{"compound": "CsRbSe", "space_group": "F-43m", "method": "SevenNet-0 (machine-learned potential)", "remark": "without LO-TO splitting", "highest-frequency Γ mode without LO–TO splitting [cm-1]": 76}
{"compound": "H4GeNCl3", "space_group": "R3", "system": "at 1 GPa", "method": "vdW-DF2", "remark": "without LO-TO splitting", "highest-frequency Γ mode without LO–TO splitting [cm-1]": 3283}
{"compound": "CdZn3Te4", "space_group": "R3m", "method": "r2SCAN meta-GGA", "remark": "without LO-TO splitting", "highest-frequency Γ mode without LO–TO splitting [cm-1]": 192}
{"compound": "Fe5Ni", "space_group": "P4/mmm", "method": "r2SCAN meta-GGA", "remark": "not the ground state; without LO-TO splitting", "highest-frequency Γ mode without LO–TO splitting [cm-1]": 291}
{"compound": "CuF3 (copper(III) fluoride)", "space_group": "R-3c", "system": "-2.4% (10-10) biaxial strain", "method": "DFT (PBEsol)", "remark": "without LO-TO splitting", "highest-frequency Γ mode without LO–TO splitting [cm-1]": 580}
{"compound": "β-digallium triselenide", "space_group": "Cc", "system": "+1.6% (001) biaxial strain", "method": "r2SCAN meta-GGA", "remark": "without LO-TO splitting", "highest-frequency Γ mode without LO–TO splitting [cm-1]": 279}
{"compound": "alpha-SnS", "space_group": "Pnma", "method": "DFT (PBEsol)", "remark": "without LO-TO splitting", "highest-frequency Γ mode without LO–TO splitting [cm-1]": 276}
{"compound": "SrV2PdSe8", "space_group": "P-3", "method": "r2SCAN meta-GGA", "remark": "without LO-TO splitting", "highest-frequency Γ mode without LO–TO splitting [cm-1]": 397}
{"compound": "Hf2SnPtSe8", "space_group": "P2/m", "system": "+2.4% uniaxial strain along [100]", "method": "r²SCAN+D3(BJ)", "remark": "without LO-TO splitting", "highest-frequency Γ mode without LO–TO splitting [cm-1]": 241}
{"compound": "ordered Sn0.375Ge0.375Si0.25", "space_group": "R3m", "method": "r2SCAN meta-GGA", "remark": "without LO-TO splitting", "highest-frequency Γ mode without LO–TO splitting [cm-1]": 350}
{"compound": "Zn4CuGaAs", "space_group": "P4/mmm", "method": "DFT (PBEsol)", "remark": "without LO-TO splitting", "highest-frequency Γ mode without LO–TO splitting [cm-1]": 182}
{"compound": "chalcopyrite silver aluminium selenide", "system": "+1% uniaxial deformation along [100]", "method": "DFT (PBEsol)", "remark": "without LO-TO splitting", "highest-frequency Γ mode without LO–TO splitting [cm-1]": 353}
{"compound": "ordered GaP0.4Sb0.6", "space_group": "I-4m2", "system": "lattice parameters set to Al5P2Sb3 values", "method": "PET-OMat-S+D3(BJ) (machine-learned potential)", "remark": "without LO-TO splitting", "highest-frequency Γ mode without LO–TO splitting [cm-1]": 327}
{"compound": "FeGaPb", "space_group": "F-43m", "method": "r2SCAN meta-GGA", "remark": "not the ground state; without LO-TO splitting", "highest-frequency Γ mode without LO–TO splitting [cm-1]": 177}
{"compound": "Al3P2As", "space_group": "I-4m2", "method": "PET-OMAD-S+D3(BJ) (machine-learned potential)", "remark": "without LO-TO splitting", "highest-frequency Γ mode without LO–TO splitting [cm-1]": 443}
{"compound": "Sc2C (discandium carbide)", "space_group": "P-3m1", "system": "+0.5% (0001) biaxial strain", "method": "WC", "remark": "without LO-TO splitting", "highest-frequency Γ mode without LO–TO splitting [cm-1]": 469}
{"compound": "NbTiCN", "space_group": "R3m", "system": "at 7.5 GPa", "method": "HSE06 hybrid DFT", "remark": "without LO-TO splitting", "highest-frequency Γ mode without LO–TO splitting [cm-1]": 705}
{"compound": "HfRu3B", "space_group": "Pm-3m", "method": "DFT (PBEsol)", "remark": "without LO-TO splitting", "highest-frequency Γ mode without LO–TO splitting [cm-1]": 655}
{"compound": "Ga4Se3S2", "space_group": "C2/m", "method": "MACE-MPA-0 (machine-learned potential)", "remark": "without LO-TO splitting", "highest-frequency Γ mode without LO–TO splitting [cm-1]": 251}
{"compound": "rutile germania", "system": "under +4.5% shear between [001] and [110]", "method": "DFT-LDA", "remark": "without LO-TO splitting", "highest-frequency Γ mode without LO–TO splitting [cm-1]": 842, "experimental value": "unstrained GeO2 (rutile, P42/mnm): highest zone-centre phonon = 870 cm⁻¹ (B2g Raman)"}
{"compound": "CoPt8", "space_group": "I4/mmm", "system": "at 10 GPa", "method": "r2SCAN meta-GGA", "remark": "without LO-TO splitting", "highest-frequency Γ mode without LO–TO splitting [cm-1]": 205}
{"compound": "In2BiSbS2", "space_group": "Cm", "system": "-1% uniaxial deformation along [010]", "method": "SevenNet-0+D3(BJ) (machine-learned potential)", "remark": "without LO-TO splitting", "highest-frequency Γ mode without LO–TO splitting [cm-1]": 253}
{"compound": "AgCu2AlS4", "space_group": "I-42m", "method": "PET-OMat-S (machine-learned potential)", "remark": "without LO-TO splitting", "highest-frequency Γ mode without LO–TO splitting [cm-1]": 417}
{"compound": "Li2AgIrCl6", "space_group": "P-3m1", "method": "PET-OMat-S (machine-learned potential)", "remark": "without LO-TO splitting", "highest-frequency Γ mode without LO–TO splitting [cm-1]": 344}